First-principles data

1. ZrHfSe4, 2D sheet, +1.6% biaxial strain in its plane: HSE06@PBE IP 6.07 eV
2. WTe2 (tungsten ditelluride), 2D sheet: HSE03 IP 4.93 eV
3. In6TeSe3S2, sheet: r2SCAN (remark: doubtful) IP 6.32 eV
4. GaS (gallium(II) sulfide), 2D sheet, on the lattice of GaSe: PBE IP 6.07 eV